Computed values

cubic Ti-Ni-Cu compound TiNi4Cu in No. 216, Hf_Ti, 1 in every 4 substituted by r2SCAN meta-GGA => a 6.555 Å, average distance from the impurity site to the 16 nearest atoms 2.772 Å, relative change in volume per atom 1.315 %
tetragonal Pt-Pd compound Pt5Pd in No. 123 by r2SCAN meta-GGA => a 2.781 Å, c-axis lattice parameter 11.81 Å
PtTe in P63/mmc, Li substituting for Pt, 1 in 16 by r2SCAN meta-GGA => a 4.231 Å, c-axis lattice parameter 5.662 Å, average distance from the impurity site to the 8 nearest atoms 2.859 Å, relative change in volume per atom 0.350 %
wurtzite ZnS in P63mc by r2SCAN meta-GGA => a 3.807 Å, c-axis lattice parameter 6.247 Å; vs measured: a = 3.82, c = 6.26 Å (wurtzite, 300 K)
trigonal Cd5 S5 Te1 Zn1 in No. 156, Tl_Cd (site 3 of 5), 1 in every 20 substituted by r2SCAN meta-GGA => a 4.184 Å, c-axis lattice parameter 20.69 Å, average distance from the impurity site to the 4 nearest atoms 2.718 Å, relative change in volume per atom 1.022 %
SnSiGe2 in P-4m2, Bi substituting for Ge (next to 4 Si), 1 in 16 by r2SCAN meta-GGA => a 4.169 Å, c-axis lattice parameter 11.74 Å, average distance from the impurity site to the 4 nearest atoms 2.710 Å, relative change in volume per atom 2.806 %
IrB in P4/nmm by r2SCAN meta-GGA => a 2.861 Å, c-axis lattice parameter 5.219 Å, ρ 15.78 g/cm3, mean nearest-neighbour distance 2.074 Å, shortest nearest-neighbor distance 2.023 Å
monoclinic InAu5Sb2 (indium gold antimonide) in No. 11, Pb_In, 1 in every 4 substituted by r2SCAN meta-GGA => a 4.888 Å, b lattice parameter 12.21 Å, c-axis lattice parameter 6.051 Å, average distance from the impurity site to the 3 nearest atoms 3.117 Å, relative change in volume per atom 1.418 %
hexagonal Ni-Au-In-Bi compound Ni6AuIn4Bi in No. 187, Sn_In (site 2 of 3), 1 in every 12 substituted by r2SCAN meta-GGA => a 5.206 Å, c-axis lattice parameter 8.742 Å, average distance from the impurity site to the 6 nearest atoms 2.585 Å, relative change in volume per atom 0.021 %
rhombohedral Al6 As5 Sb1 in No. 146 by HSE06 hybrid DFT => a 7.041 Å, c-axis lattice parameter 20.05 Å
tetragonal YAlSi (yttrium aluminum silicide) in No. 109 by r2SCAN meta-GGA => a 4.108 Å, c-axis lattice parameter 14.43 Å, ρ 3.926 g/cm3, mean nearest-neighbour distance 2.631 Å, shortest nearest-neighbor distance 2.381 Å
triclinic Ge1 Ni4 Si11 Zr12 in No. 1 by r2SCAN meta-GGA => a 5.299 Å, b lattice parameter 7.603 Å, c-axis lattice parameter 12.34 Å
tetragonal Rh-In compound RhIn2 in No. 140 by GGA-PBEsol => a 6.366 Å, c-axis lattice parameter 5.774 Å, ρ 9.438 g/cm3, mean nearest-neighbour distance 2.750 Å, shortest nearest-neighbor distance 2.750 Å
tetragonal Cu-Zn-Al compound Cu4Zn4Al in No. 139, Hg_Zn, 1 in every 12 substituted by r2SCAN meta-GGA => a 7.865 Å, c-axis lattice parameter 3.818 Å, average distance from the impurity site to the 12 nearest atoms 2.706 Å, relative change in volume per atom 2.452 %
monoclinic Al3 As2 Ga5 Sb6 in No. 6, Se_As (next to 2 Al and 2 Ga), 1 in every 4 substituted by r2SCAN meta-GGA => a 7.352 Å, b lattice parameter 4.319 Å, c-axis lattice parameter 13.96 Å, average distance from the impurity site to the 4 nearest atoms 2.608 Å, relative change in volume per atom 0.834 %
NbRh in Pmma, Ti substituting for Nb (site 2 of 2), 1 in 12 by r2SCAN meta-GGA (remark: doubtful: the cells may differ in a second way, such as a distortion that only some of them made, so their differences needn't come from the stated change) => a 13.61 Å, b lattice parameter 2.914 Å, c-axis lattice parameter 4.733 Å